Calculated properties

formula  symmetry  system  method  ionization potential [eV]
CaGeO<sub>3</sub>  R-3, rhombohedral  (11-20) face, 10.3 Å thick layer  HSE06  7.2